First-principles data

Crystal, Symmetry, Theory, Remark, Result
monoclinic HfSnPt2S8, #12, GGA-PBE, -, energy of formation -0.61 eV/atom
tetragonal FePt2Pd, #123, GGA-PBEsol, not the ground state, bulk modulus 237 GPa
tetragonal strontium stannate, #140, GGA-PBEsol, -, mean electron mass 0.29 m_e
hexagonal ordered Ta0.5Nb0.5Co3, #187, WC, doubtful: it includes the strain energy of another functional's geometry, energy of formation -0.23 eV/atom